Simulation summary

GaAlAs2 (Pmn21), (100) surface, 8.1 Å film; DFT-LDA; EA: 4.3 eV
CaCdSi2O6 (C2/c); PW91; theoretical band-gap energy: 3.8 eV